Computed values

In experiments on KMnCl3 (Pnma), the ordered moment is 4.6 μB (α, for Mn). r2SCAN+U gives orthorhombic KMnCl₃ (potassium manganese trichloride) in Pnma (remark: the magnetic order is undecided) a maximum local magnetic moment of 4.44 μ_B, a net magnetization of 0.00 T and a lowest energy among non-FM spin configurations, referenced to FM of 0.0 meV per magnetic atom.